Calculated properties

rutile GeO2, oxygen–germanium divacancy (VO–VGe), charge -1, spin 1/2, about Cs symmetry, nucleus: O with 3 Ge at 1.87 to 1.92 Å, 2.65 Å from the atom with the most spin, mean of 2 alike by DD-PBE0 on HSE06 geometries → ¹⁷O A_iso -3.95 MHz, ¹⁷O axial hyperfine parameter b with A∥ = a + 2b -3.66 MHz, eQV_zz/h at the ¹⁷O nucleus 7.64 MHz, net unpaired spin inside the atomic Voronoi polyhedron 0.017 electrons
bulk InP (F-43m) in which 3.7% of the phosphorus sites are occupied by tellurium (impurity density 7.3×10²⁰ cm⁻³), periodically repeated neutral impurity, at the pure host's r2SCAN+rVV10 lattice constants, SOC not included by LAK on r2SCAN geometries (remark: not checked against measurements) → VBM shift upon doping, with host-core alignment -0.047 eV, spectral weight retained by the valence band edge 99 %, Te character at the top of the valence band 3.2 %, ΔE_CBM (doped minus undoped, host cores aligned) -0.033 eV, fraction of spectral weight preserved at the conduction band edge 98 %, CBM weight on Te 0.9 %
Sn2Lu (space group Cmcm, No. 63), r²SCAN geometry, c < a < b setting by LAK → areal ballistic conductance for transport normal to the (111) plane 0.518 ×10¹⁵ S/m²
Si occupying one C site near the interface between (11-20)-oriented 4H-SiC and its SiO2 overlayer, 0.3 Å into the 4H-SiC from interface 2, at a site bonded to 1 O + 3 Si by DFT (r2SCAN) (remark: one site in one model; includes a wider rearrangement of the stack; its depth differs with its charge; the same calculation in HSE06 missed its lab check) → Et − Ev (+2/+1), 4H-SiC 0.66 eV
GaInZnO4 (space group R3m, No. 160), substitutional Ti on the Zn site (TiZn), ordered host, 1×10²⁰ defects per cm³ in charge state +2, excluding free-carrier scattering by PBEsol (partly with r2SCAN force constants) + T-matrix and Boltzmann transport (remark: the same calculation in r2SCAN missed its lab check on dopants that give free carriers; the defect's scattering is probably a little low; the real, disordered material conducts heat much less well) → κL (⊥ c, 300 K) 22.1 W/m·K, lattice thermal conductivity along the c axis at 300 K 16.6 W/m·K
AlRh (space group Pm-3m, No. 221), N interstitial defect (N_{i}), NH3 and H2 partial pressures of 1 bar each, compound formation neglected by DFT (r2SCAN) (remark: not checked against measurements) → log₁₀ solubility of N (N/host atomic ratio) at 100 °C -47.3, log₁₀ solubility of N (N/host atomic ratio) at 400 °C -25.4, log₁₀ solubility of N (N/host atomic ratio) at 800 °C -15.1
bare Ru(0001), reaction [C4H11O3P]* + Ru(dmbd)(CO)3 → [C4H11O3P]Ru(dmbd)(CO)2* + CO (Ru(dmbd)(CO)3 = tricarbonyl(2,3-dimethylbutadiene)ruthenium) at a full inhibitor layer of butylphosphonic acid (bound by BuPO3H2 → PC4H10O3* + ½ H2; 5.7 per nm²), 1.57 nm² cell by r2SCAN+rVV10 (remark: not checked against measurements; from a constrained structure, not a true saddle; the reference layer relaxed to a lower form) → transition-state energy referenced to the reactants at infinite separation 6.52 eV, activation barrier from the adsorbed state 7.01 eV
W(110) with a terrace O coverage of 0.9 nm⁻², etch step *W + *O → WO(g) (the W is an adatom, and takes O from the terrace), 1.13 nm² slab cell by transition-state theory on rev-vdW-DF2//r2SCAN+rVV10 (remark: not checked against measurements; a higher saddle may lie on the way; the products lie above the transition state) → log10 of the rate constant for crossing the barrier (in s⁻¹) at 25 °C -9.3, log10 of the rate constant for crossing the barrier (in s⁻¹) at 250 °C 0.1, log10 of the rate constant for crossing the barrier (in s⁻¹) at 600 °C 5.1
monoclinic HfO2 (space group P21/c, No. 14), vacancy–C defect pair (VO–CO), charge -1, spin 1/2, on the O site with 4 Hf at a mean 2.20 Å and the O site with 3 Hf at a mean 2.08 Å, about C1 symmetry, nucleus: Hf with 5 O at 2.09 to 2.20 Å and 1 C at 2.11 Å, 4.1 Å from the atom with the most spin by hybrid DFT (HSE06) (remark: hardly checked against measurements for such a metal; the orbital term is left out, and may be large; the isotropic part lacks core polarization) → principal component of A(¹⁷⁷Hf) with the smallest absolute value 12.6 MHz, intermediate-magnitude principal value of the ¹⁷⁷Hf hyperfine tensor 17.4 MHz, hafnium-177 hyperfine interaction tensor eigenvalue farthest from zero 27.9 MHz
Rh-on-Rh(111) thermal ALD (Rh(hfac)(CO)2 → HI → H2), doses: 10 Pa for 2 s then 100 Pa for 10 s then 100 Pa for 10 s, with 5 s purges, hfac: hexafluoroacetylacetonate by a mean-field microkinetic model on optB88-vdW//rev-vdW-DF2 (worse than guessing on published processes) (remark: this model missed its lab check; the model has no sink for the precursor's carbon, so any that stays limits growth) → low-temperature edge of the ALD window for temperatures scanned from 50 to 400 °C 150 °C
monoclinic (P21/c) ZrO2 with Pb on 3.12% of the cation sites and compensating vacancies on 1.56% of the O sites, stress-free, one quasi-random Zr31PbO63 cell by r2SCAN+rVV10 → one third of the trace of the static dielectric tensor at fixed strain 20.4, smallest principal component of the clamped static dielectric tensor 16.8, intermediate principal low-frequency dielectric constant at constant strain, ionic plus electronic 21.6, largest principal static εr at constant strain 22.8
decomposition of adsorbed SiH2CH3 to adsorbed CH3 and adsorbed SiH2 on Ni/Si-terminated NiSi(111) by rev-vdW-DF2 (remark: this method missed its lab check) → barrier height from the adsorbed reactant to the transition state 0.87 eV